According to r2SCAN meta-GGA, H_{i} in CoCu3Ga6 (P3m1) has an interstitial hydrogen binding energy of -0.78 eV, a change in cell volume induced by one extra hydrogen atom of 3.9 Å^3 and a total magnetic moment of the cell with one extra H atom relative to the pristine cell of 0.00 Bohr magnetons.